First-principles data

Compound  Space group  Case  Method  Remark  Result
interstitial oxygen near the 4H-SiC(1-100)/SiO2 interface  -  0.0 Å from interface 2 inside 4H-SiC, 1 C + 1 Si bonds in charge state +1, 2 Si bonds in charge state -2  HSE06  one site in one model  integrated spin density in charge state 0 0.00 μ_B; d(O–C), shortest bond of the O atom, q = 0 1.443 Å; intrinsic atomic orbital (IAO) partial charge of O in charge state 0 -0.65 e
RP-phase Ba3Hf2O7  -  epitaxial (001) film at 0% misfit strain, I4/mmm symmetry, axes referred to the undistorted Ruddlesden-Popper cell, a ≤ b  PBEsol  the same calculation in r2SCAN+rVV10 missed its lab check; r2SCAN+rVV10 missed a lab check of how strain shifts anatase's soft mode  proportion of the ionic dielectric response along a arising from the soft phonon 0.52; fraction of the b-axis ionic permittivity due to the soft mode 0.52
cluster of 6 Pd atoms on Ir(111)  -  lowest-energy structure found, unreacted with the surface  r2SCAN+rVV10  this method missed its lab check; a larger cell may hold a lower, longer shape  energy per atom to break the cluster up completely into isolated adatoms on the surface 0.31 eV; reaction energy for cluster(N) → cluster(N−1) + isolated adatom, all adsorbed 0.50 eV; cohesive energy per atom of the adsorbed cluster, including its bonding to the surface, vs. free atoms (positive = bound) 4.32 eV; E_frag (4 + 2 atoms, fragments adsorbed) 0.78 eV; E_frag (3 + 3 atoms, fragments adsorbed) 0.78 eV
the reaction Al(CH3)2* → Al(CH3)* + CH3* on Al/Cu-terminated η2-CuAl(001) (axes b < c < a)  -  -  rev-vdW-DF2  this method puts whole depositions too far uphill  ΔrE for separately adsorbed species -0.18 eV
gas-phase ligand exchange SiH2Br2 + SiH4 → 2 SiH3Br  -  -  ωB97M-V//ωB97X-D3(BJ)  not checked against measurements  singlet TS enthalpy relative to isolated reactants (T = 298 K) 170.0 kJ/mol
germanium-doped Hf0.75Zr0.25O2 in the polar Pca2_1 phase, Ge on 6.25% of cation sites  -  σ = 0, Hf23Zr7Ge2O64 SQS (one configuration), homogeneous P reversal through P4_2/nmc  r2SCAN+rVV10  -  mean anion displacement between the two polarization states, relative to the cations 0.485 Å; path-averaged dynamical charge of the anion -1.92 e
elementary step TiBr4* → TiBr3* + Br* on the Al-terminated (110) surface of Al3Ti at a preadsorbed Al coverage of 17.1 nm⁻²  -  surface cell area 1.4 nm²  r2SCAN+rVV10//rev-vdW-DF2  the same calculation in rev-vdW-DF2 missed its lab check on clean surfaces' barriers; DFT didn't follow the whole path; it binds differently on the clean surface; the clean surface's value is doubtful  coverage-induced shift of the transition-state energy from its clean-surface value, both relative to the gas phase 1.63 eV
the aqueous cleavage of the Si-O bond of Si(SiH3)3-OH (a cluster model of silicon) by OH⁻  -  3 further explicit waters, etchant at 1 mol/L, associative path  ωB97M-V/SMD//B3LYP-D4  this method missed its lab check; the change with temperature is unreliable  free energy of activation ΔG_act (80 °C, max. rise from reactants or any prior minimum) 54.8 kJ/mol; log10 of the Eyring rate constant per bond (s⁻¹) at 80 °C and 1 M etchant 4.8
W impurity in a Σ3 [1-10](112) symmetric tilt boundary of FCC Rh  -  solute in place of Rh, solute density per area 5.65 nm⁻²  r2SCAN  the solute's site lies off the boundary plane  minimum W-Rh internuclear distance 2.60 Å; minimum W–W separation 2.69 Å; q_Bader(W solute) 0.98 e; grain boundary expansion relative to the clean boundary, measured along the boundary normal 0.06 Å
wurtzite GaN  P63mc  O on N's site next to a vacancy of Ga, net spin 1 μB at charge -1 and 0 μB at charge -2  HISS  this method missed its lab check  transition level ε(1-/2-) measured from the VBM 2.28 eV; transition level ε(1-/2-) measured down from the CBM 1.78 eV
the reaction CH3CH2CH2CH3* → CH3CH2CH2CH2* + H* on Co/Si-terminated CoSi2(110)  -  -  RPBE//rev-vdW-DF2  not checked against measurements  ΔrE for separately adsorbed species 0.32 eV
Co_3 cluster on the clean AlN(10-10) surface  -  lowest-energy structure found, unreacted with the surface  rev-vdW-DF2  the same calculation in r2SCAN+rVV10 missed its lab check  energy per atom to break the cluster up completely into isolated adatoms on the surface 0.84 eV; reaction energy for cluster(N) → cluster(N−1) + isolated adatom, all adsorbed 1.62 eV; formation energy per metal atom (reference: bulk metal) 1.53 eV; cohesive energy per atom of the adsorbed cluster, including its bonding to the surface, vs. free atoms (positive = bound) 3.64 eV
non-crystalline Na2Si2O5  -  reaction Na-O + H2 → Na-H + H-O of one molecule with one Na-O bond, at one typical 2.23 Å bond of the attacked NaO5 unit, leaving-group O attached to 1 Si and 3 Na, its other bonds at 97°, 97° and 134° to this one  PBE0-D3(BJ) on r2SCAN+rVV10 geometries  the same calculation in r2SCAN+rVV10 missed its lab check on reaction energies; a learned potential made the glass; other bonds change too; the search is unsure in glasses with a metal; the attacked bond doesn't fully break  overall reaction energy from the free gas molecule and guest-free glass to the product (negative if downhill) 1.53 eV
SiHCl3(ads) on (Ni,Si)-terminated NiSi(111) with PF3(ads) already present at 2.6 nm⁻²  -  surface cell area 1.16 nm²  optB88-vdW//rev-vdW-DF2  the same calculation in rev-vdW-DF2 missed its lab check on clean surfaces  adsorption energy E_ads (negative = bound) -0.51 eV; adsorption energy penalty vs. the clean surface (positive = weaker binding) -0.01 eV
alpha-aluminium trifluoride  R-3c, No. 167  Bi-on-Al substitution  DD-RSH-CAM  -  nearest-neighbour Bi–F distance, charge state -2 2.11 Å; off-center distance of the Bi dopant, charge state -2 0.90 Å; nearest-neighbour Bi–F distance, charge state -4 2.40 Å; off-center distance of the Bi dopant, charge state -4 1.22 Å
lone Rh adatom at a square-microfaceted A step on Pd(111)  -  -  transition-state theory on r2SCAN+rVV10 with PBEsol's prefactor  this method missed its lab check on barriers; the adatom is metastable, as it's lower once it enters or rearranges the surface; the slab's magnetism may be an artefact  hopping rate per path for step descent at 25 °C 38 s⁻¹; hopping rate per path for step descent at 100 °C 5500 s⁻¹; hopping rate per path for step descent at 250 °C 1.6e+06 s⁻¹; hopping rate per path for step descent at 400 °C 3.8e+07 s⁻¹
gaseous P(OEt)3  -  name: triethoxyphosphine  binary-encounter-Bethe (BEB) theory on G0W0 levels//ωB97X-D3(BJ)  this method missed its lab check  peak total electron-impact ionisation cross-section 25.9 Å²
a single Mn adatom on Nb(100)  -  -  transition-state theory on r2SCAN+rVV10  this method missed its lab check on barriers; functionals disagree on its spin  hopping rate per path in the easiest direction at 25 °C 0.010 s⁻¹; hopping rate per path in the easiest direction at 100 °C 8.5 s⁻¹; hopping rate per path in the easiest direction at 250 °C 18000 s⁻¹; hopping rate per path in the easiest direction at 400 °C 1.3e+06 s⁻¹
the gas-phase oxidative addition Pt(CH3)2(cod) + HBr → PtH(CH3)2(cod)Br  -  cod: 1,5-cyclooctadiene  transition-state theory with Eckart tunneling on ωB97M-V//ωB97X-D3(BJ)  this method missed its lab check on rates; may be far slower at low pressure  log10 P_rxn (per collision, T = 100 °C, high-pressure limit) -14.8; log10 P_rxn (per collision, T = 200 °C, high-pressure limit) -12.6; log10 P_rxn (per collision, T = 300 °C, high-pressure limit) -11.1; log10 P_rxn (per collision, T = 400 °C, high-pressure limit) -10.1
non-crystalline Zr2Al2O7  -  reaction Al-O + H2 → Al-H + H-O of one molecule with one Al-O bond, for a representative 1.83 Å bond between the Al under attack (bound to 5 O) and the leaving-group O (bound to 2 Al and 1 Zr, at 105° and 152° to the bond)  rev-vdW-DF2 on r2SCAN+rVV10 geometries  the same calculation in r2SCAN+rVV10 missed its lab check on reaction energies; a learned potential made the glass; other bonds change too; the search is unsure in glasses with a metal  overall reaction energy from the free gas molecule and guest-free glass to the product (negative if downhill) 1.54 eV
amorphous phase of In-Ga-Zn-O with 2:1:3 cation stoichiometry  -  O atom (bonded to 4 In at 2.11 to 2.47 Å), undefected host, quenched structure no. 6  r2SCAN  such values missed their lab check; a learned potential made the glass; the sign means little, as η is near 1  ¹⁷O quadrupolar coupling constant C_Q 1.56 MHz; η (EFG) 0.98
gaseous SnH2Ph  -  name: dihydrido(phenyl)tin  binary-encounter-Bethe (BEB) theory on Hartree-Fock orbitals with an ωB97M-V threshold  this method missed its lab check  peak total electron-impact ionisation cross-section 17.2 Å²
hydroxylated wurtzite ZnO(0001), with 5.6 bridging OH per nm²  -  ordered monolayer of the aminosilane C16H37NSi (O-H* + R-SiMe2(NMe2) → O-SiMe2R* + HNMe2, R = dodecyl), surface density 2.22 molecules per nm², 2 in each cell  r2SCAN+rVV10 on rev-vdW-DF2 geometries  this kind of calculation missed its lab check; the polar slab has an unscreened field; such changes were mostly too negative  work function shift relative to the uncoated surface, from the vacuum potential step in the absence of band bending 0.69 eV
monoclinic (P21/c) ZrO2 with N on 1.56% of the anion sites and H on 1.56% of the anion sites  -  stress-free, Zr32O62NH cell  HSE06 on r2SCAN+rVV10 geometries  not checked against measurements  calculated band gap (counting any defect levels) 4.90 eV
a-In-Zn-O (cation ratio In:Zn = 1:2)  -  Zn atom (neighbours O at 1.94, 1.98, 2.03 and 2.05 Å; nearest metal Zn at 2.97 Å), undefected host, quenched structure no. 5  r2SCAN  not checked against measurements; a learned potential made the glass  initial-state contribution to the Zn 1s binding energy shift from the average over Zn atoms in the defect-free film 0.15 eV
MoO2Cl2 on the (321) surface of molybdenum precovered with 7.2 chlorine atoms per nm²  -  surface cell area 1.11 nm²  rev-vdW-DF2  the layer rearranges into a higher form than its reference, and a lower one may exist  total net Bader charge summed over the adsorbate atoms -2.01 e; work function shift upon adsorption 0.09 eV; highest adsorbate normal-mode frequency (harmonic approximation) 584 1/cm
monoclinic hafnium(IV) oxide  -  S-on-O substitution next to a S-on-O substitution, -1 charge state, spin-1/2, at O sites with 3 and 3 Hf neighbors at average distances of 2.08 and 2.08 Å respectively, near-C1 symmetry  DD-PBE0 on HSE06 geometries  -  total net spin on hafnium atoms 0.64 electrons; total net spin on oxygen atoms 0.34 electrons; total net spin on sulfur atoms 0.02 electrons
cubic osmium monosilicide (OsSi)  Pm-3m, No. 221  freestanding 2.97-nm-thick (111)-oriented thin film, 35 atomic layers, symmetric Si termination  r2SCAN  -  relaxed interlayer spacing d_1,2 (layers numbered from the top) 0.849 Å; relaxed interlayer spacing d_2,3 (layers numbered from the top) 0.587 Å; relaxed interlayer spacing d_3,4 (layers numbered from the top) 1.085 Å
aqueous cleavage of the Si-O bond of Si(OH)2-O in the ring Si(OH)2O(SiH2O)4 (a cluster model of SiO2) by two HF  -  associative reaction path, 1 M etchant as a preformed complex, 3 added explicit waters  ωB97M-V/C-PCM//B3LYP-D4  this method missed its lab check; the change with temperature is unreliable  per-bond log10 TST rate (rate in s⁻¹) for 1 M preassociated etchant at T = 80 °C 2.2
otherwise H-covered Si(111)  -  band of the bend of SiH bonded to three Si (2 modes per cell) at the reacting site after the step SiH2Cl2(g) → SiH2Cl* + Cl* (at two neighbouring top atoms (bare Si and bare Si)), 1.2 nm² cell  PBEsol  the product may have lower forms  intensity-weighted mean harmonic frequency 587 1/cm
fluorinated bixbyite In2O3(111), with 3.4 F per nm²  -  ligand transfer F* + Al(CH3)3 → CH3* + AlF(CH3)2, which hands CH3 to a top In atom (originally bonded to 3 O and 3 F; already with 1 CH3 in place of as many F), 1.78 nm² cell  r2SCAN+rVV10  not checked against measurements; other bonds change too  overall reaction energy, separated reactants to separated products -0.14 eV; E(adsorbed products) − E(separated reactants) -2.70 eV; E_des(product) 2.57 eV
a-In-Zn-O (cation ratio In:Zn = 1:5)  -  O atom (bonded to 1 In and 3 Zn at 1.99 to 2.08 Å), undefected host, quenched structure no. 3  r2SCAN  such values missed their lab check; a learned potential made the glass  ¹⁷O quadrupolar coupling constant C_Q -2.52 MHz; η (EFG) 0.47